First-principles data

Rb2WO4 in C2/m, Nb-for-W substitution (Nb_{W}) by HSE06 hybrid DFT (remark: further charges may be stable) → (+/-) level relative to the valence band maximum 2.00 eV, (+/-) level's depth below the conduction band minimum 4.18 eV
K2ZrSi3O9 in P63/m, O vacancy, site 6h at 0.48 0.39 0.25 by DD-RSH-CAM → (2+/0) level relative to the valence band maximum 4.89 eV, (2+/0) level's depth below the conduction band minimum 4.24 eV, (0/-) level relative to the valence band maximum 8.73 eV, (0/-) level's depth below the conduction band minimum 0.40 eV, (-/2-) level relative to the valence band maximum 8.93 eV, (-/2-) level's depth below the conduction band minimum 0.19 eV
zinc blende GaAs in F-43m, S-for-As substitution next to a Se-for-As substitution (S_{As}–Se_{As}) by HSE06 hybrid DFT (remark: shallow levels aren't counted) → most positive stable net charge 2 e
KY3F10 in Fm-3m, O-for-F substitution (O_{F}), frac. coords [0.39, 0.39, 0.39], Wyckoff symbol 32f by HSE06 hybrid DFT → (0/-) level relative to the valence band maximum 3.57 eV, (0/-) level's depth below the conduction band minimum 5.59 eV
Ag6SiO4(SeO4) in I41/amd, interstitial Ag (Ag_{i}) by r2SCAN with HSE06 band edges → (+/0) level relative to the valence band maximum 0.65 eV, (+/0) level's depth below the conduction band minimum 0.16 eV
Ba6ZrO8 in Fm-3m, (1 1 0) facet, outermost layer half a layer of Ba, subsurface 2 O, from the bulk band edges by HSE06 hybrid DFT → electron affinity -0.44 eV
RbTiO(PO4) in Pna21, Nb on Ti's site, site 4a at 0.13 0.5 0.57 by r2SCAN with HSE06 band edges → (+/0) level relative to the valence band maximum 3.98 eV, (+/0) level's depth below the conduction band minimum 0.81 eV
BaCu2SnS4 in P3121, F-for-S substitution (F_{S}), direct coordinates 0.06 0.56 0.05, Wyckoff symbol 6c by r2SCAN with HSE06 band edges → (+/-) level relative to the valence band maximum 0.88 eV, (+/-) level's depth below the conduction band minimum 0.72 eV
NaCuZrS3 in Cmcm, interstitial S (S_{i}), growth conditions most conducive to defect formation by r2SCAN with HSE06 band edges (remark: further charges may be stable) → formation energy for E_F in the middle of the band gap 1.60 eV
rutile GeO2 in P42/mnm, Si-for-Ge substitution next to a Ge vacancy defect (Si_{Ge}–Vac_{Ge}) by HSE06 hybrid DFT (remark: Si_Ge–v_Ge(+2) can rearrange into a lower defect; Si_Ge–v_Ge can rearrange into a lower defect; v_Ge(0) can rearrange into a lower defect; the host may rearrange around v_Ge(0); v_Ge can rearrange into a lower defect) → pairing energy ((Si_{Ge}-Vac_{Ge})^{••} from Si_{Ge}^{×} + Vac_{Ge}^{×} + 2 h⁺, positive if bound) 0.16 eV
Fe0.75Ga1.25O3 in R-3c, random alloy by r2SCAN+U → alloy mixing energy E_mix 18.6 meV per atom, interaction parameter of mixing Ω_mix 0.198 eV per shared site, D_calc 5.96 g/cm3, volume in excess of the Vegard's law prediction 0.4 %
LaCuSnS3 in Cmcm by r2SCAN meta-GGA → Cu–S nearest-neighbor distance 2.32 Å, La–S nearest-neighbor distance 2.87 Å, Sn–S nearest-neighbor distance 2.95 Å
BaCaTe4 in P4/nbm, Ca vacancy defect (Vac_{Ca}), growth conditions most conducive to defect formation by r2SCAN+rVV10 with HSE06 band edges (remark: further charges may be stable) → energy of formation for net charge -2 with the electron chemical potential at the VBM 0.82 eV
CaSi2O5 in P-1, Al-for-Si substitution (Al_{Si}), Wyckoff site 1a, (x, y, z) = (0, 0, 0), atomic chemical potentials minimizing the defect formation energy by r2SCAN with HSE06 band edges (remark: further charges may be stable) → formation energy for E_F in the middle of the band gap -0.96 eV
Si2N2O in Cmc21, Si vacancy defect next to the H interstitial (Vac_{Si}–H_{i}) by r2SCAN meta-GGA (remark: the host may rearrange around v_Si–H_i(+1); the host may rearrange around v_Si–H_i(-1)) → (+/-) level relative to the valence band maximum 1.26 eV
Y2Ru2O7 in Fd-3m, (1 1 0) facet, outermost layer half a layer of O, subsurface half a layer of YRu, half a layer of O and YRuO3, from the bulk band edges by HSE06 hybrid DFT → valence band maximum below the vacuum level 5.30 eV
α-Ge, Ga substitutional next to a Sb substitutional (Ga_{Ge}–Sb_{Ge}) by r2SCAN meta-GGA → pairing energy ((Ga_{Ge}-Sb_{Ge})^{×} from Ga_{Ge}′ + Sb_{Ge}^{•}, positive if bound) 0.42 eV
TeOF2 in P21, (100) surface, ending in half a plane of F over Te, from the bulk band edges by r2SCAN meta-GGA → electron affinity 3.03 eV
1T-VS2 in P-3m1, isolated Ni solute atom by r2SCAN+rVV10 (remark: it replaces V; with a chemical potential of -3.08 eV for the replaced atom) → solution energy E_sol (elemental solute reference) -0.72 eV
CdZn7Se8 in F-43m, antisite Se on the Cd sublattice (Se_{Cd}) by r2SCAN with HSE06 band edges (remark: further charges may be stable) → unpaired-electron count n_unp at a net charge of +2 0.00, unpaired-electron count n_unp at a net charge of +1 1, unpaired-electron count n_unp at a net charge of 0 0.00, unpaired-electron count n_unp at a net charge of -2 0.00
Ag3NSeO3 in R3c, (0001) facet, outermost layer half a layer of Ag, subsurface Se, from the bulk band edges by r2SCAN meta-GGA → valence band maximum below the vacuum level 5.59 eV
NbO(AsO4) in P4/n, W-for-Nb substitution (W_{Nb}) by HSE06 hybrid DFT → (+/0) level relative to the valence band maximum 3.57 eV, (+/0) level's depth below the conduction band minimum 1.26 eV, (0/-) level relative to the valence band maximum 4.00 eV, (0/-) level's depth below the conduction band minimum 0.84 eV
SrCa3Hf4O12 in Pm, Li-for-Sr substitution (Li_{Sr}) by HSE06 hybrid DFT → (+/-) level relative to the valence band maximum 0.75 eV, (+/-) level's depth below the conduction band minimum 5.32 eV
Li2Cu2TeO6 in C2/m, (0 0 1) facet, outermost layer half a layer of Li, subsurface 2 O, pattern: 2 of 2 that end so, from the bulk band edges by HSE06 hybrid DFT → valence band maximum below the vacuum level 5.59 eV